DFT results

At the r2SCAN meta-GGA level, ordered Rb₁.₅K₀.₅CaPb in Pm ((100) biaxial strain, ε = +1.5%) shows a longest distance from Rb to its first shell of neighbours of 4.801 Å and a strain normal to the (100) plane of -1.372 %.
At the r2SCAN meta-GGA level, ordered Cs₀.₇₅Rb₀.₂₅SnBi in Cm (-4.5% uniaxial deformation along [001]) shows a longest distance from Rb to its first shell of neighbours of 3.855 Å and a mean transverse strain of 1.403 %.
According to HSE06 hybrid DFT, Cs3KRb2O6 in Imm2 has a longest distance from Rb to its first shell of neighbours of 3.122 Å.
According to HSE06 hybrid DFT, ordered RbTe₀.₇₅Se₀.₂₅ in Pm ((001) biaxial strain, ε = +3%) has a longest distance from Rb to its first shell of neighbours of 4.505 Å and a strain normal to the (001) plane of -2.153 %.
At the HSE06 hybrid DFT level, ordered K₀.₅Rb₂.₅AgBr₂ in C2/m (-2.25% uniaxial deformation along [100]) shows a longest distance from Rb to its first shell of neighbours of 3.654 Å and a mean transverse strain of 0.708 %.
According to HSE06 hybrid DFT, RbAlP in C2/m (-1.6% uniaxial strain along [010]) has a longest distance from Rb to its first shell of neighbours of 3.978 Å and a mean transverse strain of 0.351 %.
According to r2SCAN meta-GGA, RbSc5Te8 in C2/m (-1% uniaxial strain along [100]) has a longest distance from Rb to its first shell of neighbours of 4.193 Å and a mean transverse strain of 0.265 %.
At the HSE06 hybrid DFT level, RbLi2BrCl2 in Immm (+1.6% uniaxial strain along [010]) shows a longest distance from Rb to its first shell of neighbours of 3.461 Å.